## potassium bismuth sulfide K3BiS3 (space group P2_13, no. 198)
r2SCAN+rVV10 results
crystal density: 3.41 g cm⁻³
energy above the lowest-energy combination of other phases: -62 meV/atom
cohesive energy per atom: 3.23 eV per atom

## ruthenium bismuth antimonide Ru3BiSb5 (space group Pmn2_1, no. 31)
r2SCAN+rVV10 results
crystal density: 9.54 g cm⁻³
energy above the lowest-energy combination of other phases: 15 meV/atom
cohesive energy per atom: 4.30 eV per atom

## BaSc8As2Se8 (space group P2/m, no. 10)
DFT (r2SCAN) results
crystal density: 4.75 g cm⁻³
energy above the lowest-energy combination of other phases: 35 meV/atom
cohesive energy per atom: 5.06 eV per atom
DOS at the Fermi level: 0.39 per eV per atom

## molybdenum boride Mo3B (space group Cmcm, no. 63)
DFT (r2SCAN) results
crystal density: 9.43 g cm⁻³
energy above the lowest-energy combination of other phases: 79 meV/atom
cohesive energy per atom: 5.95 eV per atom
DOS at the Fermi level: 0.63 per eV per atom

## sodium gallium oxide NaGaO2 (space group R-3m, no. 166)
r2SCAN+rVV10 results
crystal density: 5.12 g cm⁻³
energy above the lowest-energy combination of other phases: -115 meV/atom
cohesive energy per atom: 4.57 eV per atom
expt.: NaGaO2 (β-NaFeO2 type, Pna21): density 3.91 g/cm³

## radium telluride RaTe (space group Fm-3m, no. 225)
r2SCAN+rVV10 results
crystal density: 6.26 g cm⁻³
energy above the lowest-energy combination of other phases: -300 meV/atom
cohesive energy per atom: 4.08 eV per atom

## Ho2Zn(SO4)2(TeO3)2 (space group P-1, no. 2)
DFT (r2SCAN) results
crystal density: 5.52 g cm⁻³
energy above the lowest-energy combination of other phases: -18 meV/atom

## Ag3Ga2Te5 (space group Imm2)
DFT (r2SCAN) results
crystal density: 5.96 g cm⁻³
energy above the lowest-energy combination of other phases: 30 meV/atom
cohesive energy per atom: 2.82 eV per atom
DOS at the Fermi level: 0.37 per eV per atom

## In4As3Se (space group I-42m, no. 121)
r2SCAN+rVV10 results
crystal density: 5.37 g cm⁻³
energy above the lowest-energy combination of other phases: 104 meV/atom
cohesive energy per atom: 3.14 eV per atom
DOS at the Fermi level: 0.27 per eV per atom

## m-GaTe
r2SCAN+rVV10 results
crystal density: 5.38 g cm⁻³
energy above the lowest-energy combination of other phases: -87 meV/atom
cohesive energy per atom: 3.18 eV per atom
expt.: density 5.44 g/cm³ (monoclinic)

## W-Ni-Rh-Ir compound W4Ni2Rh3Ir7 (space group Pm, no. 6)
DFT (r2SCAN) results
crystal density: 18.64 g cm⁻³
energy above the lowest-energy combination of other phases: 0 meV/atom
cohesive energy per atom: 7.03 eV per atom
DOS at the Fermi level: 0.63 per eV per atom

## NiAs-type VTe
r2SCAN+rVV10 results
crystal density: 6.58 g cm⁻³
energy above the lowest-energy combination of other phases: -61 meV/atom
cohesive energy per atom: 4.35 eV per atom

## magnesium nickel oxide Mg3Ni4O8 (space group R-3m, no. 166)
r2SCAN+U results
crystal density: 5.03 g cm⁻³
energy above the lowest-energy combination of other phases: 10 meV/atom

## platinum titanium oxide PtTi4O10 (space group I4_1/a, no. 88)
r2SCAN+U results
crystal density: 5.20 g cm⁻³
energy above the lowest-energy combination of other phases: 76 meV/atom

## MgMoO4 (space group P-1)
DFT (r2SCAN) results
crystal density: 4.68 g cm⁻³
cohesive energy per atom: 5.60 eV per atom

## Zr2N2Te (space group I4/mmm, no. 139)
r2SCAN+rVV10 results
crystal density: 6.49 g cm⁻³
cohesive energy per atom: 6.44 eV per atom